Computed values

compound; case; method; remark; potential energy (relative to the slab at rest and the projectile far away) [eV]
reconstructed F-terminated a-SiO2 surface; one impact of a neutral 50 eV Ar atom, polar angle 30° from the surface normal, flight line 1.24 Å from O 2.6 Å down from the top and 1.90 Å from Si 4.0 Å down from the top, slab temperature 0 K, taken at the force maximum on the projectile; RPBE on r2SCAN geometries; "not checked against measurements; one trajectory, not a mean; a learned potential made the glass"; 8.29
fluorinated monoclinic HfO2(-111), with 18.3 F per nm²; one impact of a neutral 25 eV Ar atom, incident along the normal, on a line that passes 1.88 Å from F 1.8 Å above the top and 1.18 Å from F 1.2 Å above the top, slab at 0 K, at the moment of the greatest force on the projectile; RPBE on r2SCAN geometries; "not checked against measurements; one trajectory, not a mean"; 8.27